Compound & System & Functional & Remark & Result \\
\hline
hydroxylated hexagonal La2O3(0001), with 10.0 OH per nm² & surface O atom (bonded to H and 2 La, and to Al of the adsorbate; donating an H bond to O; 0.2 Å above the adsorbate-free surface's top heavy atom) beside the adsorbed product of the step O-H* + AlMe2Cl → O-AlMeCl* + CH4, coverage 0.83 per nm² & r2SCAN ΔSCF on r2SCAN+rVV10 geometries & its lab check passed, but had no case like this; one of several forms of this termination; the surface is metastable, as it has a lower form; the product may have lower forms; a little less sure, as it converged slowly & O 1s BE (vs. E_vac of the adsorbate-free surface, one-point calibration to experiment) 535.21 eV \\
bare C54-TiSi2(001) & O atom (bonded to 2 Si and Ti of the surface) of reacted SO2 (split into 2 × O (on Si and Ti) and S (on Si and Ti)), coverage 0.64 per nm² & r2SCAN ΔSCF on r2SCAN+rVV10 geometries & its lab check passed, but had no case like this; the thin slab distorts; the surface is metastable, as it has a lower form; other products may be lower & BE(O 1s) relative to the Fermi edge with single-line experimental calibration 531.34 eV \\
SiO₂(101) (α-cristobalite, single SiOH: 4.9 nm⁻²) & O atom (in C4H13N2O3Si; bonded to H and O; accepting an H bond from O, donating an H bond to O) of the adsorbed product of the step O-SiH(NMe2)2* + O3 → O-SiH(NMe2)(NMeCH2-OOOH)* (earlier: SiH(NMe2)3 binds at O-H and loses NMe2 as HNMe2), coverage 0.61 per nm² & HSE06 ΔSCF on r2SCAN+rVV10 geometries & its lab check passed, but had no case like this; the product may have lower forms; less sure, as electrons probably drifted into a level that the hole pulls down & O 1s BE (vs. E_vac of the adsorbate-free surface, one-point calibration to experiment) 539.58 eV; XPS chemical shift of O 1s from the substrate component 1.62 eV \\
amorphous Al2O3 between TiN(001) electrodes & O atom (bonded to 3 Al at 1.77 to 1.88 Å; 2.4 Å from the defect's centre; 3.7 Å into the amorphous Al2O3 from the electrode's outer plane) at an O vacancy (2.2 Å into the amorphous Al2O3 from the electrode's outer plane) in a stack & r2SCAN ΔSCF & atoms' shifts narrowly missed their lab check; one small model of the interface; the stack has a lower, rebuilt form; the oxide's binding energies are probably too high & O 1s XPS peak position in binding energy (EF = 0, calibrated to one measured peak) 532.70 eV \\
a-Ta₂O₅ (4.7 OH/nm²) & surface O atom (bonded to Ta, and to Si of the adsorbate; accepting an H bond from O; 1.1 Å below the adsorbate-free surface's top heavy atom) beside reacted SiH2Cl2 (split into ClH2Si (on O) and Cl (on Ta)), coverage 0.79 per nm² & PBEsol ΔSCF on r2SCAN+rVV10 geometries & its lab check passed, but had no case like this; one small patch, and a learned potential made the glass; the surface is metastable, as it has a lower form; other products may be lower & O 1s BE (vs. E_vac of the adsorbate-free surface, one-point calibration to experiment) 535.81 eV; XPS chemical shift of O 1s from the substrate component 0.47 eV \\
fluorinated wurtzite ZnO(101̄0) with 11.9 F per nm² & surface O atom (bonded to 2 Zn, and to B of the adsorbate; 1.8 Å below the adsorbate-free surface's top heavy atom) beside reacted B2H6 (rearranged), coverage 0.75 per nm² & r2SCAN ΔSCF on r2SCAN+rVV10 geometries & its lab check passed, but had no case like this; the surface is metastable, as it has a lower form; other products may be lower & O 1s BE (vs. E_vac of the adsorbate-free surface, one-point calibration to experiment) 537.68 eV; XPS chemical shift of O 1s from the substrate component 0.51 eV; initial-state contribution to the O 1s core-level shift relative to the substrate peak -0.34 eV; final-state (screening) contribution to the O 1s binding energy shift from the substrate line 0.85 eV \\
a-HfO₂ (6.7 OH/nm²) & surface O atom (bonded to 3 Hf; 3.9 Å below the adsorbate-free surface's top heavy atom) beside intact adsorbed NbCl5, coverage 0.84 per nm² & HSE06 ΔSCF on r2SCAN+rVV10 geometries & its lab check passed, but had no case like this; one small patch, and a learned potential made the glass; a bond of the surface opens & O 1s BE (vs. E_vac of the adsorbate-free surface, one-point calibration to experiment) 534.19 eV; XPS chemical shift of O 1s from the substrate component -0.16 eV \\
adsorbate-free Mo (110) facet & O atom (bonded to C; one of 2 alike) of intact adsorbed dicobalt hexacarbonyl tert-butylacetylene, coverage 0.65 per nm² & PBEsol ΔSCF on r2SCAN+rVV10 geometries & its lab check passed, but had no case like this; partly dissociated, with a bond stretched by over 18%; a charge-transfer final state, so the main line may lie higher & BE(O 1s) relative to the Fermi edge with single-line experimental calibration 532.63 eV \\
hydroxylated rutile SnO2(110), with 4.7 terminal OH and 4.7 bridging OH per nm² & surface O atom (bonded to Sn, and to W of the adsorbate; 0.1 Å above the adsorbate-free surface's top heavy atom) beside the adsorbed product of the step O-H* + WF6 → O-WF5* + HF, coverage 0.78 per nm² & PBEsol ΔSCF on r2SCAN+rVV10 geometries & its lab check passed, but had no case like this; the product may have lower forms & O 1s BE (vs. E_vac of the adsorbate-free surface, one-point calibration to experiment) 536.81 eV; XPS chemical shift of O 1s from the substrate component 0.87 eV \\
OH-terminated β-Ga₂O₃(010) with 5.8 terminal and 5.8 bridging hydroxyls per nm² & surface O atom (bonded to 2 Ga, and to Zr of the adsorbate; 1.6 Å below the adsorbate-free surface's top heavy atom) beside the adsorbed product of the step O-H* + ZrCp(NMe2)3 → O-Zr(C5H5)(NMe2)2* + HNMe2, coverage 0.73 per nm² & r2SCAN ΔSCF on r2SCAN+rVV10 geometries & its lab check passed, but had no case like this; the product may have lower forms & O 1s BE (vs. E_vac of the adsorbate-free surface, one-point calibration to experiment) 535.07 eV; XPS chemical shift of O 1s from the substrate component -0.66 eV; initial-state contribution to the O 1s core-level shift relative to the substrate peak -0.47 eV; final-state (screening) contribution to the O 1s binding energy shift from the substrate line -0.19 eV \\
amorphous InGaZnO4 with 6.9 OH per nm² & surface O atom (bonded to H, Ga and In, and to Ga of the adsorbate; donating an H bond to O; 2.0 Å below the adsorbate-free surface's top heavy atom) beside the adsorbed product of the step O-H* + O-GaMe2* → (O)2GaMe* + CH4 (earlier: GaMe3 binds at O-H and loses Me as CH4), coverage 0.86 per nm² & r2SCAN ΔSCF on r2SCAN+rVV10 geometries & its lab check passed, but had no case like this; one small patch, and a learned potential made the glass; the surface is metastable, as it has a lower form; the product may have lower forms & O 1s BE (vs. E_vac of the adsorbate-free surface, one-point calibration to experiment) 536.16 eV; XPS chemical shift of O 1s from the substrate component 1.61 eV; initial-state contribution to the O 1s core-level shift relative to the substrate peak 0.79 eV; final-state (screening) contribution to the O 1s binding energy shift from the substrate line 0.82 eV \\
hydroxylated α-Al₂O₃(0001) surface with 5.1 terminal and 5.1 bridging OH groups per nm² & O atom (bonded to H and C, and to Al of the surface; donating an H bond to O) of intact adsorbed EtOH, coverage 0.73 per nm² & HSE06 ΔSCF on r2SCAN+rVV10 geometries & a bond of the surface opens & O 1s BE (vs. E_vac of the adsorbate-free surface, one-point calibration to experiment) 539.98 eV; XPS chemical shift of O 1s from the substrate component 3.49 eV \\
bare Cu(111) & O atom (bonded to C and Hf; one of 2 alike) of intact adsorbed Hf(OtBu)4, coverage 0.67 per nm² & RPBE ΔSCF on r2SCAN+rVV10 geometries & its lab check passed, but had no case like this & BE(O 1s) relative to the Fermi edge with single-line experimental calibration 530.98 eV \\
ZrO₂(1̄11) (monoclinic, hydroxylated, bridging OH at 4.5 nm⁻²) & surface O atom (bonded to Zr, and to Ga of the adsorbate; accepting an H bond from O; 0.3 Å above the adsorbate-free surface's top heavy atom) beside the adsorbed product of the step O-H* + GaMe3 → O-GaMe2* + CH4, coverage 0.75 per nm² & r2SCAN ΔSCF on r2SCAN+rVV10 geometries & its lab check passed, but had no case like this; the product may have lower forms & O 1s BE (vs. E_vac of the adsorbate-free surface, one-point calibration to experiment) 533.80 eV; XPS chemical shift of O 1s from the substrate component -0.86 eV; initial-state contribution to the O 1s core-level shift relative to the substrate peak -0.99 eV; final-state (screening) contribution to the O 1s binding energy shift from the substrate line 0.13 eV \\
Ge(100)-(2×1), with one OH and one H on each dimer, and every OH on the same side of the row & surface O atom (bonded to H and Ge, and to Mg of the adsorbate; 0.1 Å below the adsorbate-free surface's top heavy atom) beside the adsorbed product of the step O-H* + MgCp2 → O-Mg(C5H5)* + CpH, coverage 0.78 per nm² & HSE06 ΔSCF on r2SCAN+rVV10 geometries & its lab check passed, but had no case like this; the product may have lower forms & O 1s BE (vs. E_vac of the adsorbate-free surface, one-point calibration to experiment) 537.01 eV \\
adsorbate-free Al (111) facet & O atom (bonded to 3 Al of the surface) of reacted Mo(CO)6 (split into C6MoO5 (on Al) and O (on Al)), coverage 0.91 per nm² & PBEsol ΔSCF on r2SCAN+rVV10 geometries & its lab check passed, but had no case like this; other products may be lower & BE(O 1s) relative to the Fermi edge with single-line experimental calibration 531.02 eV \\
bare (101̄0) β-Si₃N₄ & O atom (bonded to H and C, and to Si of the surface) of intact adsorbed MeOH, coverage 0.76 per nm² & r2SCAN ΔSCF on r2SCAN+rVV10 geometries & its lab check passed, but had no case like this & O 1s BE (vs. E_vac of the adsorbate-free surface, one-point calibration to experiment) 542.23 eV \\
adsorbate-free W (110) facet & O atom (bonded to C, and to 2 W of the surface; one of 2 alike) of intact adsorbed W(CO)6, coverage 0.88 per nm² & r2SCAN ΔSCF on r2SCAN+rVV10 geometries & its lab check passed, but had no case like this; partly dissociated, with a bond stretched by over 18%; at best metastable, as a reacted form is lower & BE(O 1s) relative to the Fermi edge with single-line experimental calibration 531.23 eV \\
amorphous SiO2 between W(110) electrodes with 1.8 more O per nm² & O atom (bonded to 1 Si at 1.60 Å and 1 Al at 1.72 Å with an angle of 123°; bonded to the added Al; 4.2 Å into the amorphous SiO2 from the electrode's outer plane) at Al on Si's site (3.0 Å into the amorphous SiO2 from the electrode's outer plane) in a stack & LAK ΔSCF on r2SCAN geometries & atoms' shifts narrowly missed their lab check; one small model of the interface; the stack has a lower, rebuilt form; includes a wider rearrangement of the stack; the oxide's binding energies are probably too high & O 1s XPS peak position in binding energy (EF = 0, calibrated to one measured peak) 531.38 eV \\
bare Cu2O(111) & O atom (bonded to C, and to 2 Cu of the surface) of intact adsorbed Mo(CO)6, coverage 0.81 per nm² & HSE06 ΔSCF on r2SCAN+rVV10 geometries & its lab check passed, but had no case like this; another termination may be more stable; the surface is metastable, as it has a lower form; partly dissociated, with a bond stretched by over 18%; includes a rearrangement of the slab; a bond of the surface opens; less sure, as electrons probably drifted into a level that the hole pulls down & O 1s BE (vs. E_vac of the adsorbate-free surface, one-point calibration to experiment) 536.56 eV; XPS chemical shift of O 1s from the substrate component 0.89 eV \\
0.25 ML O(fcc)/Pt(111)-(2×2) & O atom (in C9H9O3Ru; bonded to C; O-C 1.14 Å) of the adsorbed product of the step Ru(dmbd)(CO)3 → C9H9O3Ru* + H* (Ru(dmbd)(CO)3 dissociates at a C-H bond of one of the diene's methyls; dmbd = 2,3-dimethylbutadiene), coverage 0.94 per nm² & r2SCAN ΔSCF on r2SCAN+rVV10 geometries & its lab check passed, but had no case like this; the program warned about the relaxation's electronic state; the product may have lower forms & BE(O 1s) relative to the Fermi edge with single-line experimental calibration 532.65 eV \\
AlN(0001), with three F for every four top Al atoms & O atom (bonded to H and C, and to Al of the surface; donating an H bond to F) of intact adsorbed acetylacetone (enol), coverage 1.00 per nm² & PBEsol ΔSCF on r2SCAN+rVV10 geometries & its lab check passed, but had no case like this; the slab has an unscreened polarization field; the slab's own field lowers the top's lines by roughly 0.55 eV against the substrate's; a bond of the surface opens & O 1s BE (vs. E_vac of the adsorbate-free surface, one-point calibration to experiment) 540.46 eV \\
hydroxylated anatase TiO2(001), with 4.7 terminal OH per nm² & surface O atom (bonded to H and 2 Ti; 1.2 Å below the adsorbate-free surface's top heavy atom) beside intact adsorbed Hf(OMe)4, coverage 0.78 per nm² & r2SCAN ΔSCF on r2SCAN+rVV10 geometries & its lab check passed, but had no case like this; the real surface's full reconstruction is left out & O 1s BE (vs. E_vac of the adsorbate-free surface, one-point calibration to experiment) 536.84 eV; XPS chemical shift of O 1s from the substrate component 1.19 eV; initial-state contribution to the O 1s core-level shift relative to the substrate peak 0.02 eV; final-state (screening) contribution to the O 1s binding energy shift from the substrate line 1.17 eV \\
clean (110)-oriented GaAs surface & O atom (bonded to C and Si, and to Ga of the surface; one of 2 alike) of intact adsorbed Si(OEt)4, coverage 0.74 per nm² & PBEsol ΔSCF on r2SCAN+rVV10 geometries & its lab check passed, but had no case like this & O 1s BE (vs. E_vac of the adsorbate-free surface, one-point calibration to experiment) 538.06 eV \\